First-principles data

DFT (LDA) predicts that ordered Cs0.5K0.5AgO [Immm, No. 71] (remark: doubtful) has a hole mass (harmonic mean over directions) of 2.543 m_e.
DFT-PBE gives ordered BaZn0.5Cd0.5OSe [Pm, No. 6] a hole mass (harmonic mean over directions) of 0.519 m_e.
DFT-PBEsol predicts that AlB5O [C2/m, No. 12] has a hole mass (harmonic mean over directions) of 0.364 m_e and an energy of mixing from B6O and Al6O in the R-3m structure of 152.3 meV/atom.
DFT (LDA) gives a sheet of 2H-SnS2 [P-3m1] (2 layers) a hole mass (harmonic mean over directions) of 0.415 m_e.
DFT-r2SCAN gives demicheleite-(I) (bismuth thioiodide) [Pnma, No. 62] (remark: doubtful) a hole mass (harmonic mean over directions) of 2.281 m_e.
DFT-PBEsol predicts that ordered Ba2Hf0.5Zr0.5SnO6 [I4/mmm, No. 139] (remark: doubtful) has a hole mass (harmonic mean over directions) of 1.268 m_e.
rVV10 gives Pb2SO [Pmc2_1, No. 26] a hole mass (harmonic mean over directions) of 0.474 m_e.
DFT-PBE predicts that ordered Li2Se0.75S0.25 [Pm-3m, No. 221] has a hole mass (harmonic mean over directions) of 0.617 m_e, a shear modulus (Hill average) of 27.67 GPa, a Young's modulus (Hill average) of 65.80 GPa, a highest zone-centre vibration of the computed cell of 468.9 cm⁻¹, an energy of mixing from Li2Se and Li2S in the Fm-3m structure of 4.840 meV/atom and a Poisson's ratio (Hill average) of 0.189.
mBJ predicts that ordered GaAl0.5In0.5O3 [Cm, No. 8] has a hole mass (harmonic mean over directions) of 4.259 m_e.
DFT-PBEsol predicts that CsKAgInCl6 [F-43m] (remark: doubtful) has a hole mass (harmonic mean over directions) of 0.603 m_e.
DFT-PBEsol predicts that ordered Hf0.5Ti0.5SiO4 [Imm2, No. 44] has a hole mass (harmonic mean over directions) of 1.649 m_e.
PBE+D3(BJ) gives an isolated sheet of ordered Hf0.5Zr0.5S2 [C2/m, No. 12] (2 layers) a hole mass (harmonic mean over directions) of 0.263 m_e.
DFT-r2SCAN gives MgZn2Cd3O6 [Cm] a hole mass (harmonic mean over directions) of 0.504 m_e.
PBE+D3(BJ) gives an isolated sheet of Hf2TiSnS8 [Cm, No. 8] (2 layers) a hole mass (harmonic mean over directions) of 0.397 m_e.
optB86b-vdW predicts that ordered InSe0.25S0.75 [Pm, No. 6] has a hole mass (harmonic mean over directions) of 0.329 m_e.
DFT-PBEsol predicts that Sc2AlInN4 [Pmm2] (remark: doubtful) has a hole mass (harmonic mean over directions) of 0.585 m_e.